Within r2SCAN+rVV10, a 2-atom Nb nanocluster on W(110) with O occupying threefold hollows in a (2×1) superstructure at 50% of a monolayer (lowest energy found, reactions with the surface allowed) (remark: it reacts with the surface, and a lower structure may well be missing) is found to have a minimum Nb–Nb distance within the cluster of 2.91 Å, a d_min to surface O of 1.88 Å, a net Bader charge of the cluster of 2.89 e, a Hirshfeld-partitioned net spin moment on the supported cluster of 0.0 μ_B and an energy to detach the cluster from the support with its shape held frozen (positive if bound) of 11.59 eV.
Nb 6-mer on clean Ge(100) reconstructed p(2×2) with buckled dimers (energetically preferred 3D or upright adsorption geometry) was studied in r2SCAN+rVV10 (remark: may include a change of the surface itself; an atom lies within the surface), where its minimum Nb–Nb distance within the cluster equals 2.42 Å, its d_min to surface Ge equals 2.63 Å, its net Bader charge of the cluster equals 3.27 e, its Hirshfeld-partitioned net spin moment on the supported cluster equals 1.8 μ_B and its energy to detach the cluster from the support with its shape held frozen (positive if bound) equals 16.94 eV.